{"formula": "V6SnSb", "sg": "Pm-3", "xc": "r²SCAN", "absorption of a small sphere in water (400 to 700 nm) [μm²/μm³]": 11, "absorption of a small sphere in water (700 to 1350 nm) [μm²/μm³]": 3.3}
{"formula": "Ag₃Au₄Al", "sg": "No. 123", "xc": "r²SCAN", "absorption of a small sphere in water (400 to 700 nm) [μm²/μm³]": 25, "absorption of a small sphere in water (700 to 1350 nm) [μm²/μm³]": 2.2}
{"formula": "MgAg₃", "sg": "No. 194", "xc": "r²SCAN", "absorption of a small sphere in water (400 to 700 nm) [μm²/μm³]": 19, "absorption of a small sphere in water (700 to 1350 nm) [μm²/μm³]": 1.0}
{"formula": "Sc₈Ge₃AsTe₄", "sg": "No. 166", "xc": "r²SCAN", "absorption of a small sphere in water (400 to 700 nm) [μm²/μm³]": 14, "absorption of a small sphere in water (700 to 1350 nm) [μm²/μm³]": 4.1}
{"formula": "CaY2Sc", "sg": "P4/mmm", "xc": "r²SCAN", "absorption of a small sphere in water (400 to 700 nm) [μm²/μm³]": 29, "absorption of a small sphere in water (700 to 1350 nm) [μm²/μm³]": 5.3}
{"formula": "Ti₁₀Si₃Sb₃", "sg": "No. 189", "xc": "r²SCAN", "absorption of a small sphere in water (400 to 700 nm) [μm²/μm³]": 17, "absorption of a small sphere in water (700 to 1350 nm) [μm²/μm³]": 4.8}
{"formula": "LaIrAl", "sg": "No. 62", "xc": "r²SCAN", "absorption of a small sphere in water (400 to 700 nm) [μm²/μm³]": 12, "absorption of a small sphere in water (700 to 1350 nm) [μm²/μm³]": 5.1}
{"formula": "NbW₅Mo₂", "sg": "No. 139", "xc": "r²SCAN", "absorption of a small sphere in water (400 to 700 nm) [μm²/μm³]": 10, "absorption of a small sphere in water (700 to 1350 nm) [μm²/μm³]": 4.4}
{"formula": "CrNi₃Sb₄", "sg": "No. 164", "xc": "r²SCAN", "absorption of a small sphere in water (400 to 700 nm) [μm²/μm³]": 17, "absorption of a small sphere in water (700 to 1350 nm) [μm²/μm³]": 5.8}
{"formula": "ScHfTa₂C₄", "sg": "No. 10", "xc": "r²SCAN", "absorption of a small sphere in water (400 to 700 nm) [μm²/μm³]": 12, "absorption of a small sphere in water (700 to 1350 nm) [μm²/μm³]": 12}
{"formula": "Y₂Pd₂In", "sg": "No. 127", "xc": "r²SCAN", "absorption of a small sphere in water (400 to 700 nm) [μm²/μm³]": 20, "absorption of a small sphere in water (700 to 1350 nm) [μm²/μm³]": 6.7}
{"formula": "Cu₃Ag", "sg": "No. 129", "xc": "r²SCAN", "absorption of a small sphere in water (400 to 700 nm) [μm²/μm³]": 30, "absorption of a small sphere in water (700 to 1350 nm) [μm²/μm³]": 0.90}
{"formula": "Sc₂ZrZn₃", "sg": "No. 123", "xc": "r²SCAN", "absorption of a small sphere in water (400 to 700 nm) [μm²/μm³]": 15, "absorption of a small sphere in water (700 to 1350 nm) [μm²/μm³]": 5.5}
{"formula": "La2RuAu", "sg": "P4/mmm", "xc": "r²SCAN", "absorption of a small sphere in water (400 to 700 nm) [μm²/μm³]": 14, "absorption of a small sphere in water (700 to 1350 nm) [μm²/μm³]": 5.7}
{"formula": "IrPtGa4", "sg": "I41/amd", "xc": "r²SCAN", "absorption of a small sphere in water (400 to 700 nm) [μm²/μm³]": 27, "absorption of a small sphere in water (700 to 1350 nm) [μm²/μm³]": 2.2}
{"formula": "La₃RhPt", "sg": "No. 11", "xc": "r²SCAN", "absorption of a small sphere in water (400 to 700 nm) [μm²/μm³]": 18, "absorption of a small sphere in water (700 to 1350 nm) [μm²/μm³]": 5.4}